PBEsol ΔSCF on r²SCAN+rVV10 geometries predicts that a surface Si atom (bonded to 3 Si, and to C of the adsorbate; 1.9 Å below the adsorbate-free surface's top heavy atom) beside reacted C2H2 (turned into C2H2Cl (with Cl from the slab, on Si)) on Si(100)-(2×1), with one Cl on each dimer atom (coverage 0.85 per nm²) (remark: other products may be lower) has a core-level Si 2p3/2 binding energy (from the vacuum level of the adsorbate-free surface, calibrated to one measured line) of 105.17 eV and a core-level Si 2p3/2 binding-energy shift (relative to the substrate's own line) of 0.16 eV.
r²SCAN ΔSCF on r²SCAN+rVV10 geometries gives a Si atom (in H2IO3Si; bonded to H, O and I, and to O of the surface) of the adsorbed product of the step O-SiH2I* + O3 → O-SiHI(OOOH)* (earlier: SiH2I2 binds at O-H and loses I as HI) on α-cristobalite SiO2(101) with 4.9 Q³ silanols/nm² (surface concentration Γ = 0.61 nm⁻²) (remark: its lab check passed, but had no case like this; the product may have lower forms) a core-level Si 2p3/2 binding energy (from the vacuum level of the adsorbate-free surface, calibrated to one measured line) of 108.40 eV, a core-level Si 2p3/2 binding-energy shift (relative to the substrate's own line) of -0.24 eV, an initial-state part of the Si 2p3/2 shift (relative to the substrate's own line) of 0.17 eV and a final-state (screening) part of the Si 2p3/2 shift (relative to the substrate's own line) of -0.41 eV.
r²SCAN ΔSCF on r²SCAN+rVV10 geometries gives a surface Si atom (bonded to 2 Si and Ge, and to O of the adsorbate; 0.6 Å below the adsorbate-free surface's top heavy atom) beside intact adsorbed acetylacetone (enol) on buckled-dimer Si0.5Ge0.5(100)p(2×2) surface without adsorbates (surface concentration Γ = 0.82 nm⁻²) (remark: one random arrangement of the alloy) a core-level Si 2p3/2 binding energy (from the vacuum level of the adsorbate-free surface, calibrated to one measured line) of 104.84 eV, a core-level Si 2p3/2 binding-energy shift (relative to the substrate's own line) of 0.64 eV, an initial-state part of the Si 2p3/2 shift (relative to the substrate's own line) of 0.31 eV and a final-state (screening) part of the Si 2p3/2 shift (relative to the substrate's own line) of 0.33 eV.